{"formula": "stannite-type Ag2FeSnS4", "case": "(110) slab, Ag2S2 termination above FeSnS2, from the bulk band edges", "xc": "r2SCAN", "VBM depth below vacuum [eV]": 5.8}
{"formula": "double perovskite Sr2YRuO6", "case": "(010) slab, O termination above O and Sr, from the bulk band edges", "xc": "HSE06", "VBM depth below vacuum [eV]": 6.6}
{"formula": "orthorhombic Na2AgAs", "sg": "No. 63", "case": "(001) slab, half a plane of Na2As termination above Ag, from the bulk band edges", "xc": "HSE06", "VBM depth below vacuum [eV]": 3.7}
{"formula": "orthorhombic C6H12Cl2GeSe2", "sg": "No. 36", "case": "(010) slab, H termination above GeCSe2, from the bulk band edges", "xc": "r2SCAN+rVV10", "VBM depth below vacuum [eV]": 4.6}
{"formula": "monoclinic VP2O7", "sg": "No. 4", "case": "(100) slab, O termination above O, from the bulk band edges", "xc": "HSE06", "VBM depth below vacuum [eV]": 9.4}
{"formula": "triclinic Ca2Co3O8", "sg": "No. 2", "case": "(001) slab, Ca termination above 4 O, from the bulk band edges", "xc": "r2SCAN+U", "VBM depth below vacuum [eV]": 3.1}
{"formula": "cubic Cs2CoF6", "sg": "No. 225", "case": "(331) slab, 2 F termination above Cs, from the bulk band edges", "xc": "r2SCAN+U", "VBM depth below vacuum [eV]": 8.0}
{"formula": "CaSn4Te5", "sg": "I4/mmm", "case": "(110) surface, ending in CaSn4Te5 over CaSn4Te5, from the bulk band edges", "xc": "HSE06", "VBM depth below vacuum [eV]": 4.0}
{"formula": "orthorhombic Rb2NaCoF6", "sg": "No. 71", "case": "(001) slab, NaCoF4 termination above F, from the bulk band edges", "xc": "r2SCAN+U", "VBM depth below vacuum [eV]": 7.7}
{"formula": "YMgCuP2", "sg": "P3m1", "case": "(10-12) surface, ending in P over YCu, from the bulk band edges", "xc": "r2SCAN", "VBM depth below vacuum [eV]": 4.0}
{"formula": "monoclinic Cd3O2S", "sg": "No. 9", "case": "(33-1) slab, Cd termination above CdO2S, from the bulk band edges", "xc": "HSE06", "VBM depth below vacuum [eV]": 6.4}
{"formula": "orthorhombic BaTm2S4", "sg": "No. 62", "case": "(101) slab, S termination above S, Tm, S and S, from the bulk band edges", "xc": "HSE06", "remark": "4f levels left out", "VBM depth below vacuum [eV]": 6.8}
{"formula": "Sr3TiO5", "sg": "I4/mcm", "case": "(112) surface, ending in half a plane of Sr4O2 over 2 O, from the bulk band edges", "xc": "r2SCAN", "VBM depth below vacuum [eV]": 2.9}
{"formula": "monoclinic Y2AlCrO6", "sg": "No. 14", "case": "(11-3) slab, O termination above 3 O, from the bulk band edges", "xc": "HSE06", "VBM depth below vacuum [eV]": 6.8}
{"formula": "orthorhombic Pr2TiO5", "sg": "No. 62", "case": "(110) slab, half a plane of O termination above Pr, Pr, Ti, 3 O, 3 O, Ti, Pr, Pr, 4 O and Pr, from the bulk band edges", "xc": "r2SCAN", "remark": "4f levels left out", "VBM depth below vacuum [eV]": 5.8}
{"formula": "monoclinic BaNi2S4", "sg": "No. 11", "case": "(001) slab, Ba (out of BaS) termination above S (out of BaS) and S, from the bulk band edges", "xc": "r2SCAN", "VBM depth below vacuum [eV]": 2.9}
{"formula": "cubic Mg2RuH6", "sg": "No. 225", "case": "(331) slab, 2 H (out of MgH3) termination above MgH (out of MgH3) and Ru, from the bulk band edges", "xc": "HSE06", "VBM depth below vacuum [eV]": 6.9}
{"formula": "orthorhombic In4As3P", "sg": "No. 25", "case": "(010) slab, InAs termination above InAs and InP, from the bulk band edges", "xc": "HSE06", "VBM depth below vacuum [eV]": 5.2}
{"formula": "tetragonal PuOF", "sg": "No. 129", "case": "(001) slab, F termination above Pu, from the bulk band edges", "xc": "r2SCAN", "VBM depth below vacuum [eV]": 4.1}
{"formula": "orthorhombic Ba2BiInSe5", "sg": "No. 36", "case": "(100) slab, half a plane of Ba2BiInSe5 termination above Ba2BiInSe5, from the bulk band edges", "xc": "r2SCAN+rVV10", "VBM depth below vacuum [eV]": 4.9}
{"formula": "rhombohedral K4CdCl6", "sg": "No. 167", "case": "(10-11) slab, Cl termination above half a plane of K and K, from the bulk band edges", "xc": "r2SCAN+rVV10", "VBM depth below vacuum [eV]": 6.2}
{"formula": "BaSb2O6", "sg": "P-31m", "case": "(0001) surface, ending in half a plane of Ba over 3 O, from the bulk band edges", "xc": "HSE06", "VBM depth below vacuum [eV]": 5.6}
{"formula": "orthorhombic ZnGaON", "sg": "No. 29", "case": "(110) slab, GaN termination above GaN, from the bulk band edges", "xc": "r2SCAN", "VBM depth below vacuum [eV]": 6.2}
{"formula": "monoclinic Ag2Ga2Te3S", "sg": "No. 5", "case": "(11-1) slab, GaTe termination above Te, from the bulk band edges", "xc": "r2SCAN+rVV10", "VBM depth below vacuum [eV]": 5.3}